DFT results

GGA-PBE run on BaO6SrZr2 [Imm2, orthorhombic], uniaxial strain ∥ [001]: +1.2% finished: d_max from Ba to its first coordination shell = 3.302 angstrom, average Poisson strain = -0.322 %